When a surface Si atom (bonded to 3 O, and to O of the adsorbate; 3.1 Å below the adsorbate-free surface's top heavy atom) beside reacted MeCHO (inserted into a surface Si-O bond) on SiO2 (amorphous, dried, strained and exposed Si, free OH: 1.4/nm²) (coverage 0.69 per nm²) is calculated with r2SCAN+rVV10 (remark: one small patch, and a learned potential made the glass; the surface is metastable, as it has a lower form; other products may be lower), the minimum bond distance r_min(Si–O) is 1.62 Å, the distance from Si to its farthest bonded O neighbor is 1.63 Å and the d(Si–O_ads) is 1.63 Å.

We ran scalar-relativistic Hartree-Fock on a single gas-phase pair of neutral Xe and Bi atoms (lowest electronic state found, head-on collision, by centre-of-mass energy) (remark: not checked against measurements; lacks spin-orbit coupling, which matters here) and found that its closest-approach distance at 1 eV is 3.124 Å, its closest-approach distance at 3 eV is 2.647 Å, its closest-approach distance at 10 eV is 2.102 Å, its closest-approach distance at 30 eV is 1.735 Å and its closest-approach distance at 100 eV is 1.367 Å.

We ran r2SCAN+rVV10//rev-vdW-DF2 on NH* → H* + N* on Al-terminated Al3Ti(110) (remark: the same calculation in rev-vdW-DF2 missed its lab check) and found that its ETS − EIS, with the adsorbed reactant as initial state is 1.42 eV.

When the reaction B-N + H2 → B-H + H-N of one molecule with one B-N bond in SiBCN glass (H atomic fraction 8%, model stoichiometry Si28B24N54C8H10) (at one 1.4 Å bond picked as typical, with the attacked B bonded to 2 N and 1 C, and the leaving N to 1 H, 1 B and 1 Si at angles of 120° and 123° to the bond) is calculated with r2SCAN on r2SCAN+rVV10 geometries (remark: the same calculation in r2SCAN+rVV10 missed its lab check on reaction energies; the glass is a bond-switching model; this glass's gap and easiest reactions may be those of defects; the attacked bond doesn't fully break), the E(product) − E(empty glass) − E(free molecule) is 0.73 eV.